r2SCAN gives a Zn atom (bonded to 4 O; to 5 O without the defect; 2.02 Å from the defect) at an O vacancy (charge +2; the missing O was bonded to 1 Ga and 2 Zn; nearest metals Zn at 2.0 Å, Zn at 2.7 Å, Ga at 2.7 Å, Zn at 2.8 Å and Zn at 3.0 Å) in amorphous ternary oxide containing gallium and zinc in a mole ratio of 1 to 5 (remark: such values missed their lab check; a learned potential made the glass; includes a lasting rearrangement of the glass) a ⁶⁷Zn C_Q of 21.7 MHz and an EFG tensor asymmetry of 0.82. HSE06 on r²SCAN geometries predicts that a Zn atom (bonded to 4 O; 3.65 Å from the defect) at an O vacancy (charge 0; the missing O was bonded to 2 Ga and 2 Zn; nearest metals Ga at 1.5 Å, Zn at 1.5 Å, Ga at 1.9 Å, Zn at 2.9 Å and Ga at 3.5 Å) in amorphous ternary oxide containing gallium and zinc in a mole ratio of 1 to 2 (remark: such values missed their lab check; a learned potential made the glass) has a ⁶⁷Zn C_Q of -25.6 MHz. r2SCAN predicts that a Zn atom (bonded to 6 O; to 4 O without the defect; 3.80 Å from the defect) at interstitial H (charge -1; as a hydroxyl; nearest metals Zn at 2.3 Å, In at 2.4 Å, Zn at 2.5 Å, Zn at 2.6 Å and In at 3.1 Å) in amorphous ternary oxide containing indium and zinc in a mole ratio of 1 to 2 (remark: such values missed their lab check; a learned potential made the glass; it may ionize in a larger cell; metals trap two of the electrons, and in HSE06 such forms are almost never as stable as charge +1; includes a lasting rearrangement of the glass) has a ⁶⁷Zn C_Q of -15.6 MHz and an EFG tensor asymmetry of 0.75. r²SCAN with semicore states predicts that a Zn atom (bonded to 4 O at 1.92 to 2.06 Å) in amorphous In-Ga-Zn-O (In:Ga:Zn = 2:1:3) (quenched structure 7, no defects) (remark: such values missed their lab check; a learned potential made the glass) has a ⁶⁷Zn C_Q of 25.3 MHz.